Computed values

Co$_{2}$Cu$_{6}$NiPt (space group #6) was studied in PBEsol, where its enthalpy of mixing ΔH$_{mix}$ from the R3m end members CoNiCu$_{3}$ and CoPtCu$_{3}$ equals -20.83 meV atom⁻¹, its Poisson's ratio (Voigt–Reuss–Hill average) equals 0.327, its polycrystalline longitudinal elastic wave velocity v$_{l}$ equals 5.260 km s⁻¹, its polycrystalline shear wave velocity equals 2.670 km s⁻¹ and its Debye temperature from elastic constants equals 394.7 K.